Calculations on hexagonal Bi2SnZr6 (10-10) (P-62m) (13.3 Å thick film) with r²SCAN yield a density of states within about 0.2 eV of the Fermi energy of 0.858 states/eV per atom.
With HSEsol, we obtain for Ba2TaS2Se2 (I4/mmm) a density of states within about 0.2 eV of the Fermi energy of 0.442 states/eV per atom.